First-principles data

cubic Fe13Ge3 in Pm-3m, cubic, Ru_Ge center, 1 of 6 replaced
functional: r²SCAN
length of lattice vector a: 5.785 angstrom
avg. dopant–NN distance (8 neighbors): 2.512 angstrom
relative change in volume per atom: 0.966 %

(001)-oriented monoclinic In4Ni3 surface in C2/m, monoclinic, t_film = 14.7 Å
functional: r²SCAN
γ_surf: 1.03 J/m^2

(10-10)-oriented trigonal Rh2MoTi3 surface in P-3m1, trigonal, t_film = 7.5 Å
functional: GAM
computed band gap Eg: 0.00 eV

orthorhombic Zn6AgPt5 in Cmmm, orthorhombic
functional: PBEsol
Debye temperature ΘD from the average sound velocity: 298.2 K

hexagonal ordered Sc5Sb1.5As1.5 in P-62m, hexagonal, Sn_As center, 1 of 6 replaced
functional: r²SCAN
DOS within ~0.4 eV of EF: 0.752 states/eV per atom

hexagonal Zr5CSb3 in P6_3/mcm, hexagonal, Na_Zr center (17-fold site), 1 of 20 replaced
functional: WC
DOS within ~0.4 eV of EF: 0.495 states/eV per atom

tetragonal Ga4PdIr3Y2 in P-4m2, tetragonal, V_Ga^0 center (site 1 of 3), 30-atom cell, chemical potentials of the pure elements
functional: LDA
remark: doubtful: it includes the strain energy of another functional's geometry
E_form: 1.75 eV

PtAgCu5Al in R3m, (11-20) surface, 4.2 Å film
functional: vdW-DF-C09
remark: doubtful: it includes the strain energy of another functional's geometry
γ_surf: 1.91 J/m^2